formula; system; functional; remark; result
SiHCl3 adsorbed on the Si-terminated (111) face of C54-type TiSi2 after preadsorption of 13.2 F atoms per nm²; supercell area of 1.36 nm²; rev-vdW-DF2; "the surface itself rearranges; the layer rearranges into a lower form than its reference; the search may have missed a lower arrangement of the layer; may include a further rebuilding of the surface; the layer is metastable"; "longest Cl-Si bond length in the adsorbate 2.05 Å; d_Si–H of the adsorbed species 1.48 Å"
Si2Cl6 adsorbed on Si-terminated CoSi2(111) precovered with 2.7 Me-amd per nm²; 1.49 nm² cell, Me-amd: N,N'-dimethylacetamidinate; rev-vdW-DF2; the layer has a lower arrangement that the search missed; "longest Cl-Si bond length in the adsorbate 2.06 Å; intramolecular Si–Si bond length of the adsorbed species 2.34 Å"